First-principles data

- an O dangling bond (backed by one Si) near the interface of SiO2 on the polar faces of 4H-SiC, 3.3 Å into the amorphous SiO2 from interface 1, the Si face, (0001), of 4H-SiC against SiO2: HSE (remark: one site in one model; this method missed its lab check) position of the 0/-1 charge transition level relative to the valence-band maximum of 4H-SiC 1.09 eV, 0/-1 defect level measured down from the conduction-band bottom of 4H-SiC 2.04 eV, trap energy E_T − E_V for the 0/-1 transition, with respect to the a-SiO2 valence band 3.40 eV, (0/-1) charge transition level below the CBM of amorphous SiO2 4.08 eV